Calculated properties

At the RPBE//rev-vdW-DF2 level, C₂H₄ adsorbed on C-precovered Rh(111) with 4.0 C atoms per nm² (cell cross-section 1.01 nm^2) (remark: the same calculation in rev-vdW-DF2 missed its lab check on clean surfaces) shows an adsorption energy (negative if bound) of -0.38 eV and a change in adsorption energy from the clean surface (positive if weaker) of 0.13 eV.
At the PBEsol level, the cubic Fe (110) surface (No. 229) (15.8 Å thick slab, relaxed (1×1) surface cell, cleaved between planes 1.97 Å apart, topmost Fe atom) shows an outward displacement from the bulk site of -0.01 Å, a lateral displacement from the bulk site of 0.00 Å, a Bader charge of -0.02 e, a shortest Fe-Fe distance of 2.412 Å and an atomic magnetic moment of 2.42 μB.
According to r2SCAN ΔSCF on r2SCAN+rVV10 geometries, a surface Si atom (bonded to H and 2 Si, and to Al of the adsorbate; 0.2 Å above the adsorbate-free surface's top heavy atom) beside reacted AlMe2(OiPr) (inserted into a surface Si-Si bond) on Si(100)-(2×1), with one H on each dimer atom (coverage 0.85 per nm²) (remark: its lab check passed, but had no case like this; other products may be lower) has a core-level Si 2p3/2 binding energy (from the vacuum level of the adsorbate-free surface, calibrated to one measured line) of 103.51 eV, a core-level Si 2p3/2 binding-energy shift (relative to the substrate's own line) of -0.34 eV, an initial-state part of the Si 2p3/2 shift (relative to the substrate's own line) of -0.66 eV and a final-state (screening) part of the Si 2p3/2 shift (relative to the substrate's own line) of 0.32 eV.
According to r2SCAN-D4//ωB97X-D3(BJ), the gas-phase dissociation BBr3(py) → BBr3 + pyridine (py: pyridine) (remark: not checked against measurements) has a bond dissociation energy at 0 K of 1.20 eV.
According to r2SCAN + T-matrix and Boltzmann transport, P on N's site in β-Si3N4 (P63/m) (6h N site, charge +1, 1 unpaired electron, no free-carrier scattering, 1e20 defects/cm³, averaged over directions) (remark: this method missed its lab check on dopants that give free carriers; the defect's scattering is probably a little low; leaves out scattering by the defect's spin or reorientation; this method makes the pure crystal's conductivity far too high) has a lattice thermal conductivity at 300 K (free paths limited by boundaries to 20 nm) of 17.9 W/(m K), a lattice thermal conductivity at 300 K (free paths limited by boundaries to 100 nm) of 33.3 W/(m K) and a lattice thermal conductivity at 300 K (free paths limited by boundaries to 1000 nm) of 51.4 W/(m K).
According to ωB97M-V//ωB97X-D3(BJ), the gas-phase oxidative addition MoCp2 + SiH2Cl2 → Mo(SiH2Cl)Cp2Cl (remark: this method missed its lab check on activation energies) has an activation enthalpy at 298 K (from separated reactants, triplet path) of -2.1 kJ/mol.
At the ωB97X-D3(BJ) level, gaseous GeMe(SiH3) (name: methyl(silyl)germanium) shows a zero-point energy of 1.634 eV.
According to transition-state theory on HSE06-D3(BJ)//r2SCAN+rVV10, the reaction O-H* + MoCp2H2 → O-MoH2(C5H5)* + CpH (MoCp2H2 = bis(cyclopentadienyl)dihydridomolybdenum) at a full inhibitor layer of acetic acid (bound by AcOH + OH* → C2H3O2* + H2O; 5.4 per nm²), less one molecule per cell, on amorphous Al₂O₃ with 7.2 OH/nm² (10 Pa gas pressure, 1.11 nm² cell) (remark: not checked against measurements; a higher saddle may lie on the way; an unconfirmed saddle; one patch of a glass that a learned potential made; the reference layer relaxed to a lower form; the slab has a lower form; with estimated vibrations) has a log10 of the rate constant of the reaction from the adsorbed state in s⁻¹ (250 °C) of -27.8.
According to rev-vdW-DF2, CH₄* on Si-terminated Mo₅Si₃(110) has a C-H bond length within the adsorbate of 1.10 Å.
At the RPBE//rev-vdW-DF2 level, the reaction TiBr4* + SiH3* → TiBr3* + SiH3Br* on Si-terminated C49-TiSi2(021) (axes a < c < b) (remark: this method puts whole depositions too far uphill; the surface itself rearranges) shows a reaction energy (each species adsorbed separately) of 0.67 eV.
At the r2SCAN+rVV10 level, w-Zn₀.₆₇Mg₀.₃₃O:Sr with Sr at 8.33% of cation sites (fully relaxed, single Zn₂₈Mg₁₆Sr₄O₄₈ SQS) shows a volume per cation site of 24.53 Å³, a c/a ratio of 1.574 and a mean internal parameter u of 0.3873.
At the HSE06 level, W at the Cd position in zinc-blende CdS shows a distance from the W atom to its nearest neighbour, S (charge +4) of 2.19 Å, a displacement of the W atom from the lattice site (charge +4) of 0.03 Å, a distance from the W atom to its nearest neighbour, S (charge +3) of 2.24 Å, a displacement of the W atom from the lattice site (charge +3) of 0.02 Å, a distance from the W atom to its nearest neighbour, S (charge +2) of 2.32 Å and a displacement of the W atom from the lattice site (charge +2) of 0.02 Å.
According to scalar-relativistic r2SCAN, an isolated pair of neutral Sc and Sr atoms (lowest electronic state found, relative to the separate atoms) (remark: not checked against measurements) has an interaction energy (1.2 Å apart) of 61.56 eV, an interaction energy (1.3 Å apart) of 41.92 eV, an interaction energy (1.4 Å apart) of 28.70 eV, an interaction energy (1.5 Å apart) of 19.66 eV, an interaction energy (1.6 Å apart) of 13.43 eV and an interaction energy (1.8 Å apart) of 6.248 eV.
At the r2SCAN+rVV10 level, the reaction H* + H* → H2(g) (recombinative desorption) at neighbouring atoms of two dimers in one row (Si-H and Si-H) on otherwise clean Si(001)-2×1 with one Sb atom in the nearest top site of the same kind that isn't bonded to the site (periodic surface cell, 2.36 nm²) (remark: a bare dimer is flat rather than buckled in some state) shows a zero-point correction to the activation barrier of -0.10 eV and a zero-point correction to the reaction energy (to the separated products) of -0.17 eV.
According to HSE06, O-site vacancy in amorphous quaternary In–Ga–Zn–O, In:Ga:Zn = 1:1:2 (number of atoms: 162, sample index: 4, Fermi level: CBM, reference: ½O₂) (remark: a learned potential made the glass; not checked against measurements) has a formation energy at the most stable site (charge +2) of 2.52 eV and a formation energy at the most stable site (charge 0) of 2.28 eV.
At the ωB97M-V/C-PCM//B3LYP-D4 with no outer waters level, the aqueous equilibrium [Zn(H2O)6]²⁺ + C2H6O2 ⇌ [Zn(C2H6O2)(H2O)4]²⁺ + 2 H2O (ligand, in any protonation state: ethylene glycol) (remark: the same calculation in ωB97M-V/SMD missed its lab check) shows a log10 of the binding constant at 25 °C of 0.3.